DFT results

## Ge–H cleavage reaction of Ge(OH)3-H with HF2⁻ in water, 3 additional explicit H₂O, etchant at 1 mol L⁻¹, associative reaction path
DLPNO-CCSD(T)/CBS//B3LYP-D4 plus ωB97M-V/SMD solvation results
remark: this method missed its lab check; the change with temperature is unreliable; ωB97M-V's barriers for Ge and SiGe are far above those from measured etch rates
log10 of the Eyring rate per bond in s⁻¹ (80 °C, 1 mol/L of etchant): -7.7

## HCl adsorbed on Co/Si-terminated CoSi(100)
rev-vdW-DF2 results
zero-point energy change on adsorption: 0.04 eV
net Bader charge on the adsorbate: 0.03 e
work function change on adsorption (one adsorbate per 1.17 nm²): -0.36 eV
highest harmonic wavenumber of the adsorbate: 2687 cm-1